Calculated properties

rhombohedral CrMn<sub>3</sub>Te<sub>8</sub> (space group R-3m) was studied in r2SCAN+rVV10, where its theoretical band gap equals 0.00 eV.
Ta3Ru3Ga2 (space group R3m) was studied in GGA-PBEsol, where its E<sub>f</sub> equals -0.30 eV atom⁻¹.